Ag2SiSe3 (Imm2, No. 44), (010) face
functional: DFT-r2SCAN
E_surf: 0.2 J/m²

Sn2Ta3C2 (R-3m, No. 166)
functional: DFT-r2SCAN
mass density: 12.36 g cm⁻³
energy relative to the most stable decomposition products: 168 meV atom⁻¹
E_coh per atom: 6.86 eV/atom
N(EF): 0.39 per eV per atom